Simulation summary

Crystal	Symmetry	Case	Functional	Remark	Overall reaction energy per atom removed [eV]
LaCl3(s)	P63/m	etch reaction LaCl3(s) + 2 CF3COOH(g) → LaCl(CF3COO)2(g) + 2 HCl(g)	RPBE//r²SCAN+rVV10	only r2SCAN+rVV10 has a lab check's verdict	1.28